Simulation summary

Compound & Space group & Functional & Density of states within about 0.2 eV of the Fermi level [states/eV per atom] & Shear modulus (Hill average) [GPa] & Young's modulus (Hill average) [GPa] & Elastic constant C11 [GPa] & Elastic constant C12 [GPa] & Elastic constant C13 [GPa] \\
\hline
Ta$_{4}$AlGe & I422 & DFT-HSE06 & 0.445 & 119.9 & 301.8 & 306.4 & 183.9 & 136.5 \\